First-principles data

## SiO$_{2}$ on 4H-SiC(0001) and (000-1) (model 2), model's 81 C atoms bonded to four Si in the 4H-SiC in a stack
PBEsol on HSE06 geometries results
remark: atoms' shifts narrowly missed their lab check; one small model of the interface
mean initial-state C 1s binding-energy shift (relative to the mean line inside the 4H-SiC): -0.02 eV
lowest initial-state C 1s binding-energy shift (relative to the mean line inside the 4H-SiC): -1.47 eV
highest initial-state C 1s binding-energy shift (relative to the mean line inside the 4H-SiC): 0.32 eV